## KCu2NbS4 (Ama2, no. 40)
r2SCAN shifted to the HSE06 gap results
n_∞: 2.36
electronic part of the relative permittivity (ε_el): 5.58
index of refraction n for 589 nm light: 2.54
double refraction at long wavelengths: 0.132
589 nm birefringence: 0.160
V-number: 8.4

## Rb2KInF6 (P21/c, no. 14)
r2SCAN shifted to the HSE06 gap results
n_∞: 1.42
electronic part of the relative permittivity (ε_el): 2.03
index of refraction n for 589 nm light: 1.43
double refraction at long wavelengths: 0.001
589 nm birefringence: 0.001
V-number: 93

## RbGdBeTe3 (Cmcm, no. 63)
r2SCAN+rVV10 shifted to the HSE06 gap results
n_∞: 2.51
electronic part of the relative permittivity (ε_el): 6.30
index of refraction n for 589 nm light: 2.87
double refraction at long wavelengths: 0.185
589 nm birefringence: 0.542
direct optical absorption onset E_onset at 1 μm⁻¹: 2.14 eV

## C6H6N4O3Pb (P21/c, no. 14)
r2SCAN+rVV10 shifted to the HSE06 gap results
n_∞: 1.94
electronic part of the relative permittivity (ε_el): 3.77
index of refraction n for 589 nm light: 2.01
double refraction at long wavelengths: 0.260
589 nm birefringence: 0.295
V-number: 19

## AgMnF4 (I41md)
r2SCAN+U shifted to the HSE06 gap results
n_∞: 1.77
electronic part of the relative permittivity (ε_el): 3.12
index of refraction n for 589 nm light: 1.91
double refraction at long wavelengths: 0.017
589 nm birefringence: 0.041
V-number: 4.0

## La2GdAuO6 (P-1, no. 2)
r2SCAN shifted to the HSE06 gap results
n_∞: 2.12
electronic part of the relative permittivity (ε_el): 4.50
index of refraction n for 589 nm light: 2.18
double refraction at long wavelengths: 0.216
589 nm birefringence: 0.252
V-number: 25

## SrLaBr5 (P21/m, no. 11)
r2SCAN+rVV10 shifted to the HSE06 gap results
n_∞: 1.88
electronic part of the relative permittivity (ε_el): 3.52
index of refraction n for 589 nm light: 1.92
double refraction at long wavelengths: 0.021
589 nm birefringence: 0.024
V-number: 28

## Na2PmYS4 (P2/m, no. 10)
r2SCAN shifted to the HSE06 gap results
n_∞: 2.22
electronic part of the relative permittivity (ε_el): 4.93
index of refraction n for 589 nm light: 2.33
double refraction at long wavelengths: 0.116
589 nm birefringence: 0.143
V-number: 14